DFT results

## InGaZnO$_4$ in the amorphous state, O atom (neighbours Ga at 1.85 Å (which has 5 O), In at 2.18 Å (6 O), In at 2.27 Å (6 O), In at 2.45 Å (4 O); 2.81 Å from the defect) at interstitial H (charge -1; as H on metal; nearest metals In at 1.8 Å, Zn at 2.0 Å, Ga at 2.9 Å, Ga at 3.0 Å and Ga at 3.2 Å)
LAK ΔSCF on r2SCAN geometries results
remark: not checked against measurements; a learned potential made the glass; usually not the lowest form at this charge; includes a lasting rearrangement of the glass; without the cell's charged background, about 0.2 eV higher per unit of positive charge
core-level O 1s binding-energy shift (relative to its element's mean in the defect-free film): -0.03 eV